Calculated properties

Compound	System	Method	Mean distance from P to 3 Ge neighbours (for the defect's P, 64-site cell, one k-point) [Å]	Net spin moment [μB]
diamond-cubic Ge	(P_Ge–Sn_Ge) defect complex, at the measured lattice, charge +1, C3v symmetry	DFT (r2SCAN)	2.406	0